We ran PBEsol+DMFT on WMo2VTe8 in P1 and found that its highest long-lived on-site d-electron moment in the paramagnetic (PM) phase is 0.584 μ_B and its maximum equal-time d-shell moment is 1.970 μ_B.
We ran PBEsol+DMFT on CoNi in P-6m2 and found that its highest long-lived on-site d-electron moment in the paramagnetic (PM) phase is 0.918 μ_B and its maximum equal-time d-shell moment is 1.648 μ_B.
We ran PBEsol+DMFT on the (110) face of Fe4Mo in I4/m (9.0-Å-thick slab) and found that its highest long-lived on-site d-electron moment in the paramagnetic (PM) phase is 2.294 μ_B and its maximum equal-time d-shell moment is 2.625 μ_B.
When Ag2Ba2NiO2Se2 in I4/mmm is calculated with PBEsol+DMFT, the highest long-lived on-site d-electron moment in the paramagnetic (PM) phase is 1.653 μ_B and the maximum equal-time d-shell moment is 1.737 μ_B.
When the (001) face of Co4GaSe8 in F-43m (10.0-Å-thick slab) is calculated with PBEsol+DMFT, the highest long-lived on-site d-electron moment in the paramagnetic (PM) phase is 0.182 μ_B, the maximum equal-time d-shell moment is 1.400 μ_B and the mass enhancement m*/m is 1.238.
We ran PBEsol+DMFT on FeNi6Ag in P4/mmm and found that its highest long-lived on-site d-electron moment in the paramagnetic (PM) phase is 2.456 μ_B and its maximum equal-time d-shell moment is 2.705 μ_B.
When the (001) face of Mo6Nb2Ti in P-1 (15.1-Å-thick slab) is calculated with PBEsol+DMFT, the highest long-lived on-site d-electron moment in the paramagnetic (PM) phase is 0.144 μ_B, the maximum equal-time d-shell moment is 1.807 μ_B and the mass enhancement m*/m is 1.122.
When Fe_Ag in Ag3Pt in Pm-3m (4.17% Fe doping) is calculated with PBEsol+DMFT, the highest long-lived on-site d-electron moment in the paramagnetic (PM) phase is 2.901 μ_B and the maximum equal-time d-shell moment is 2.987 μ_B.
We ran PBEsol+DMFT on a neutral Co-on-Li antisite in LiCo2O4 in Fd-3m (28-atom cell) and found that its highest long-lived on-site d-electron moment in the paramagnetic (PM) phase is 2.773 μ_B and its maximum equal-time d-shell moment is 2.822 μ_B.
We ran PBEsol+DMFT on MnN in I4/m and found that its highest long-lived on-site d-electron moment in the paramagnetic (PM) phase is 0.471 μ_B, its maximum equal-time d-shell moment is 2.071 μ_B and its mass enhancement m*/m is 1.642.
When a (101)-oriented film of Co2Fe6N (about 8 Å thick, orientation given in the ordered crystal's axes, with nickel in place of the outermost cobalt) is calculated with PBEsol+DMFT, the highest long-lived on-site d-electron moment in the paramagnetic (PM) phase is 2.236 μ_B and the maximum equal-time d-shell moment is 2.592 μ_B.
We ran PBEsol+DMFT on C substituting for N in LaNiSiN in P4/nmm (1 in 8) and found that its highest long-lived on-site d-electron moment in the paramagnetic (PM) phase is 0.066 μ_B and its maximum equal-time d-shell moment is 0.991 μ_B.
When As2La2O2TiZn in P-4m2 is calculated with PBEsol+DMFT, the highest long-lived on-site d-electron moment in the paramagnetic (PM) phase is 0.486 μ_B, the maximum equal-time d-shell moment is 1.697 μ_B and the mass enhancement m*/m is 1.349.
We ran PBEsol+DMFT on neutral V_Mn in HfMn2Pt9 in P4/mmm (cell size N_atoms = 24) and found that its highest long-lived on-site d-electron moment in the paramagnetic (PM) phase is 4.161 μ_B and its maximum equal-time d-shell moment is 4.245 μ_B.
We ran PBEsol+DMFT on Cu_Co in CoGa2Ir in P4/mmm (1 of 8 replaced) and found that its highest long-lived on-site d-electron moment in the paramagnetic (PM) phase is 0.240 μ_B and its maximum equal-time d-shell moment is 1.377 μ_B.
When the (11-20) face of Ni5Pd in P-6m2 (3.8-Å-thick slab) is calculated with PBEsol+DMFT, the highest long-lived on-site d-electron moment in the paramagnetic (PM) phase is 0.815 μ_B, the maximum equal-time d-shell moment is 1.044 μ_B and the mass enhancement m*/m is 5.075.